{"formula": "Al1 Ga1 In1 O6 Sc1", "sg": "No. 8", "xc": "LDA", "remark": "doubtful: the cell and its end members may not have kept one structure", "enthalpy of mixing ΔH_mix from the Cm end members InGaAl2O6 and InGaSc2O6 [meV per atom]": 80.23}